Pb3Zr5Te [P6_3/mcm, no. 193], neutral Pb-site vacancy, 36-atom cell, μi = μi(pure element) by HSE (remark: doubtful: it includes the strain energy of another functional's geometry) → defect formation energy 3.7 eV
L10 IrTa, neutral Ta-site vacancy, 32-atom supercell, Ta-rich conditions by r2SCAN+SOC → defect formation energy 2.4 eV
InHgTlCl6 [P312, no. 149], neutral H interstitial, 27-atom cell, μi = μi(pure element) by AM05 (remark: doubtful: it includes the strain energy of another functional's geometry) → defect formation energy 1.7 eV
AlIn2Sc5 [I4/mmm, no. 139], neutral In-site vacancy, 32-atom cell, μi = μi(pure element) by HSE (remark: doubtful: it includes the strain energy of another functional's geometry) → defect formation energy 2.3 eV
Cd5Zn5S8Se2 [Cm], neutral Zn vacancy (site 2 of 5), 40-atom cell, from the pure elements by SOGGA (remark: doubtful: it includes the strain energy of another functional's geometry) → defect formation energy 4.0 eV
Sn2Ca6O [P-3m1, no. 164], neutral Sn-on-Ca antisite defect, 27-atom cell, μi = μi(pure element) by rev-vdW-DF2 → defect formation energy 0.3 eV
Mo13W3 [Amm2, no. 38], neutral Mo-site vacancy (site 3 of 7), 32-atom supercell, Mo-rich conditions by GGA-PBEsol (remark: doubtful) → defect formation energy 3.1 eV
ScHfPt4In2 [P-6m2], neutral In-on-Pt antisite (next to 1 Hf, 3 In, 4 Pt and 3 Sc), 32-atom cell, from the pure elements by GGA-PBEsol → defect formation energy 1.0 eV
In2CuSe3Cl [P1, no. 1], neutral Cl-site vacancy, 35-atom cell, μi = μi(pure element) by r²SCAN → defect formation energy 2.9 eV
GaPtV [I4mm, no. 107], neutral Pt-site vacancy, 27-atom cell, μi = μi(pure element) by DFT-LDA (remark: doubtful: it includes the strain energy of another functional's geometry) → defect formation energy 2.5 eV
IrInO4 [I41md], neutral In vacancy, 24-atom cell, from the pure elements by SevenNet-l3i5 (machine-learned potential) → defect formation energy 5.2 eV
Al2Ga2PAs3 [Amm2, no. 38], neutral Al-site vacancy (next to 4 As), 32-atom cell, μi = μi(pure element) by MACE-MPA-0 (machine-learned potential) → defect formation energy 3.1 eV
Al2Ga4N5P [Cm, no. 8], neutral N-site vacancy (site 3 of 5), 36-atom cell, μi = μi(pure element) by HSE (remark: doubtful: it includes the strain energy of another functional's geometry) → defect formation energy 4.2 eV
Sc2PAs [R-3m, no. 166], neutral As-site vacancy, 28-atom cell, μi = μi(pure element) by TM (remark: doubtful: it includes the strain energy of another functional's geometry) → defect formation energy 3.0 eV
Al3In2P2As3 [C2, no. 5], neutral As-on-Al antisite defect (site 2 of 2), 30-atom cell, μi = μi(pure element) by GGA-PBEsol → defect formation energy 2.4 eV
CoRuCaSi2 [I-4m2, no. 119], neutral Co self-interstitial, 25-atom cell, μi = μi(pure element) by GGA-PBEsol → defect formation energy 1.6 eV